With r2SCAN, we obtain for the (0001) surface of Ti3H (R-3m) a surface energy per unit area of 0.87 J/m².
Calculations on the (001) surface of KHgB2CN (Cm) with r²SCAN+rVV10 yield a surface energy per unit area of 0.32 J/m².
With r²SCAN+rVV10, we obtain for the (0001) surface of YInS2 (R-3m) a surface energy per unit area of 0.21 J/m².
With r2SCAN, we obtain for the (0001) surface of TlSc5S6 (P-3m1) a surface energy per unit area of 0.20 J/m².
Calculations on the (0001) surface of majindeite (Mg2Mo3O8) with r²SCAN+U+rVV10 (remark: may be polar) yield a surface energy per unit area of 1.55 J/m².
With r2SCAN, we obtain for the (001) surface of Hf2Sb (C2/m) a surface energy per unit area of 0.95 J/m².
Calculations on the (112) surface of ScNiGa2 (Cmcm) (spin-paired calculation) with r2SCAN yield a surface energy per unit area of 1.57 J/m².
With r2SCAN, we obtain for the (110) surface of NdThCN (P4/nmm) a surface energy per unit area of 0.85 J/m².
Calculations on the (211) surface of La3Y2Al3O12 (Ia-3d) with r2SCAN (remark: may be polar) yield a surface energy per unit area of 1.71 J/m².
Calculations on the (21-31) surface of Tb3Au3GeSb3 (R3c) with r2SCAN yield a surface energy per unit area of 0.95 J/m².
Calculations on the (001) surface of LaYSe3 (Fddd) with r²SCAN+rVV10 yield a surface energy per unit area of 0.56 J/m².
Calculations on the (110) surface of AcAl2 (Fd-3m) with r2SCAN yield a surface energy per unit area of 1.00 J/m².